an extra Mo atom in amorphous Zr2Al2O7, charge +2, mean over cells' lowest sites
functional: r2SCAN
remark: this method missed its lab check; a learned potential made the glass
distance from Mo to its nearest atom: 2.04 Å

cubic Si (Fd-3m, no. 227), Mo_i at the 90° Shockley partial, Burgers vector 1/6⟨112⟩, line along ⟨110⟩, glide plane (111), core structure: glide set, with the double-period reconstruction, one defect per 15.4 Å of line
functional: r2SCAN
distance from Mo to its nearest atom (at the core, charge 0): 2.45 Å
Löwdin charge of Mo (at the core, charge 0): 0.18 e
distance of its best site from the core's centre (charge 0): 1.8 Å
excess Voronoi volume of its best site in the clean core (charge 0): 3.1 %

additional molybdenum atom in the amorphous Si4O5N2 matrix, q = 0, ensemble mean over amorphous models, lowest-energy site in each
functional: r2SCAN
remark: this method missed its lab check; a learned potential made the glass
distance from Mo to its nearest atom: 2.09 Å